Computed values

Calculations on Sn on the Sb site (SnSb) in Sr2Pd4P3Sb (P-4m2) (substituted fraction x = 1/4) with HSE06 yield a density of states within about 0.4 eV of the Fermi level of 0.403 states/eV per atom.

With HSE06, we obtain for SrMgPdAg(11-20) (R3m) (11.5 Å thick layer) (remark: doubtful: it includes the strain energy of another functional's geometry) a surface energy of 0.76 J/m2.

Calculations on the (010) surface of Cu2ZnSiSSe3 (Cm) (7.7 Å film) with r2SCAN+rVV10 yield a surface energy of 0.71 J/m2.

With r2SCAN, we obtain for K18Ba18Sb17Te (R3m) a lattice constant a of 15.63 Å and a lattice constant c of 31.37 Å.

Calculations on a (10-10) thin film of TiCoGe (thickness t ≈ 10 Å (ordered-cell indices), Ni substitution at the outermost Co sites) with vdW-DF-C09 yield a theoretical band gap of 0.00 eV.

With PBEsol, we obtain for Li substituting for Ag in YbAg2Si2 (I4/mmm) (1 in 10) (remark: doubtful: the average over energy may be far from the value at the Fermi level itself, and can even change the other way) a density of states within about 0.4 eV of the Fermi level of 2.470 states/eV per atom.

With r2SCAN, we obtain for In3As2Sb(010) (Cmc21) (11.4 Å thick layer) an ionization energy of 4.98 eV.

Calculations on Sb substituting for Sn (site 2 of 4) in ZrMn6AlSn5 (P-6m2) (6.67% Sb) with PBEsol yield a net spin moment of the cell of 36.45 μB and a largest spin moment on one atom of 2.209 μB.

With r2SCAN+SOC, we obtain for the (010) surface of BaPd2SnSb (P21/m) (4.7 Å film) (remark: doubtful: it includes the strain energy of another functional's geometry) a surface energy of 0.71 J/m2.

Calculations on neutral interstitial Ba (Ba_i) in BaAu2O2 (I41/amd) (supercell size: 30 atoms) with PBEsol yield a theoretical widest gap near the Fermi level of 0.868 eV and a theoretical gap between filled and empty levels of 0.868 eV.

With r2SCAN, we obtain for the (10-10) surface of Mg4Rh2Ag3 (P-3m1) (11.5 Å film) a work function of 4.01 eV.

Calculations on the (101) surface of Tl2SeCl2Br4 (I4/m) (5.8 Å film) with HSE06 yield an ionization energy of 7.20 eV.

With MACE-MPA-0 (machine-learned potential), we obtain for Sb on the Pt site (SbPt) (site 1 of 2) in TiSn2Pt2Se10 (P3m1) (substituted fraction x = 1/6) (remark: doubtful: it includes the strain energy of another functional's geometry) a substitution energy of 0.71 eV.

With PBEsol+U, we obtain for TmPd2Sn (Fm-3m) a density of states within about 0.2 eV of the Fermi level of 2.210 states/eV per atom, a mean Fermi velocity of 1.463 10⁵ m/s, a spin polarisation near the Fermi level of -80.00 % and a largest spin moment on one atom of 1.523 μB.

Calculations on Ni on the Nb site (NiNb) in L12 NbRu3 (substituted fraction x = 1/8) with PBEsol yield a density of states within about 0.4 eV of the Fermi level of 1.095 states/eV per atom.

Calculations on CsCl2(010) (C2/m) (4.7 Å thick layer) with PBEsol yield a surface energy of 0.18 J/m2.